CoP (space group Pnma), (001) surface, 5.5 Å film / DFT-PBE / density of states N(E) averaged over approximately E$_F$ ± 0.2 eV: 0.672 states/eV per atom
Pt2Mo-type VNi$_2$(0 1 0) slab (space group Immm, #71), 8.8-Å-thick slab / PW91 / density of states N(E) averaged over approximately E$_F$ ± 0.2 eV: 1.249 states/eV per atom
Fe$_2$Co$_2$PtNi(0 1 0) slab (space group Amm2, #38), 3.6-Å-thick slab / DFT (r2SCAN) / density of states N(E) averaged over approximately E$_F$ ± 0.2 eV: 0.813 states/eV per atom / degree of spin polarisation around E$_F$: -66.29 % / highest spin moment of any atom: 3.142 μB
FeB$_4$(0 1 0) slab (space group Pnnm, #58), 7.9-Å-thick slab / DFT (LDA) (remark: doubtful) / density of states N(E) averaged over approximately E$_F$ ± 0.2 eV: 0.360 states/eV per atom
NbTiO$_4$ (space group Cmmm, #65) / DFT-PBE / density of states N(E) averaged over approximately E$_F$ ± 0.2 eV: 0.596 states/eV per atom
alpha′-Ag3In (space group Pm-3m), (111) surface, 7.2 Å film / DFT-PBEsol / density of states N(E) averaged over approximately E$_F$ ± 0.2 eV: 0.464 states/eV per atom
NbSiAs(1 0 0) slab (space group P4/nmm, #129), 10.5-Å-thick slab / DFT-PBE / density of states N(E) averaged over approximately E$_F$ ± 0.2 eV: 0.425 states/eV per atom
In, film, in (0001) orientation,, thickness t ≈ 14 Å / DFT-PBEsol / density of states N(E) averaged over approximately E$_F$ ± 0.2 eV: 0.498 states/eV per atom
WGeSi(1 1 0) slab (space group I4mm, #107), 11.5-Å-thick slab / DFT (r2SCAN) / density of states N(E) averaged over approximately E$_F$ ± 0.2 eV: 0.551 states/eV per atom
HfZr2N3 (space group P-3m1) / DFT-PBEsol / density of states N(E) averaged over approximately E$_F$ ± 0.2 eV: 0.301 states/eV per atom
PdNiGe$_2$(1 0 0) slab (space group Pmn2$_1$, #31), 3.5-Å-thick slab / DFT-PBE / density of states N(E) averaged over approximately E$_F$ ± 0.2 eV: 0.575 states/eV per atom
In$_2$GaTe$_3$(1 0 0) slab (space group Immm, #71), 4.3-Å-thick slab / DFT (LDA) / density of states N(E) averaged over approximately E$_F$ ± 0.2 eV: 0.506 states/eV per atom
PtNiSi$_2$(1 0 0) slab (space group Pmn2$_1$, #31), 7.0-Å-thick slab / DFT-PBEsol / density of states N(E) averaged over approximately E$_F$ ± 0.2 eV: 0.437 states/eV per atom
orthorhombic CrAs(1 0 0) slab, 11.2-Å-thick slab / DFT (r2SCAN) (remark: doubtful: the cells may differ in a second way, such as a distortion that only some of them made, so their differences needn't come from the stated change) / density of states N(E) averaged over approximately E$_F$ ± 0.2 eV: 0.466 states/eV per atom / degree of spin polarisation around E$_F$: 33.93 % / highest spin moment of any atom: 3.561 μB
fcc Ag(1 1 1) slab, 12.0-Å-thick slab / DFT (r2SCAN) / density of states N(E) averaged over approximately E$_F$ ± 0.2 eV: 0.279 states/eV per atom
V$_2$SeS(1 0 0) slab (space group Pmmn, #59), 4.8-Å-thick slab / DFT-PBEsol / density of states N(E) averaged over approximately E$_F$ ± 0.2 eV: 0.756 states/eV per atom
NbRh (space group P4/mmm, #123) / optB88-vdW / density of states N(E) averaged over approximately E$_F$ ± 0.2 eV: 0.839 states/eV per atom / mean Fermi speed: 6.090 10⁵ m/s
MoReS4 (space group C2/m), sheet, 2 layers / DFT (r2SCAN) / density of states N(E) averaged over approximately E$_F$ ± 0.2 eV: 0.434 states/eV per atom
RhGe, film, in (001) orientation,, thickness ~10 Å, Si replacing the outermost Ge atoms / WC / density of states N(E) averaged over approximately E$_F$ ± 0.2 eV: 0.537 states/eV per atom
NaScHgCd(1 1 0) slab (space group P4mm, #99), 9.8-Å-thick slab / revPBE (remark: doubtful) / density of states N(E) averaged over approximately E$_F$ ± 0.2 eV: 0.867 states/eV per atom
Pd$_2$GeSi(1 0 0) slab (space group P2$_1$, #4), 4.9-Å-thick slab / DFT-PBEsol / density of states N(E) averaged over approximately E$_F$ ± 0.2 eV: 0.276 states/eV per atom
ZrTiSi$_2$ (space group P2$_1$/m, #11) / DFT-PBEsol / density of states N(E) averaged over approximately E$_F$ ± 0.2 eV: 0.291 states/eV per atom
ZrCoNiSi2 (space group I-4m2), (100) surface, 7.4 Å film / DFT-PBEsol / density of states N(E) averaged over approximately E$_F$ ± 0.2 eV: 0.833 states/eV per atom / highest spin moment of any atom: 0.000 μB
rhombohedral Bi (space group R-3m) / r2SCAN+rVV10 / density of states N(E) averaged over approximately E$_F$ ± 0.2 eV: 0.064 states/eV per atom
HfNbS$_4$ (space group P2/m, #10) / PBE+D3(BJ) / density of states N(E) averaged over approximately E$_F$ ± 0.2 eV: 0.381 states/eV per atom
RuCoAl$_2$ (space group P4/mmm, #123) / DFT-PBE / density of states N(E) averaged over approximately E$_F$ ± 0.2 eV: 0.555 states/eV per atom / mean Fermi speed: 3.915 10⁵ m/s
α-Ga / PW91 / density of states N(E) averaged over approximately E$_F$ ± 0.2 eV: 0.205 states/eV per atom
TiP-type HfP(11$\bar{2}$0) slab (space group P6$_3$/mmc, #194), 3.6-Å-thick slab / DFT-PBEsol / density of states N(E) averaged over approximately E$_F$ ± 0.2 eV: 0.427 states/eV per atom
HfZrSe$_2$Te$_2$ (space group P2/m, #10), atomically thin sheet, layer count 2 / r2SCAN+D3(BJ)-ATM+SOC / density of states N(E) averaged over approximately E$_F$ ± 0.2 eV: 0.131 states/eV per atom
TiAl3-type TaGa$_3$(1 0 0) slab, 9.5-Å-thick slab / DFT-PBE / density of states N(E) averaged over approximately E$_F$ ± 0.2 eV: 0.429 states/eV per atom
HfW (space group Pm-3m) / DFT-PBEsol / density of states N(E) averaged over approximately E$_F$ ± 0.2 eV: 1.532 states/eV per atom / mean Fermi speed: 5.117 10⁵ m/s
InSn, (010) film, about 10 Å thick ({110} on the underlying cubic axes), with Tl for the outermost In / WC (remark: doubtful) / density of states N(E) averaged over approximately E$_F$ ± 0.2 eV: 0.546 states/eV per atom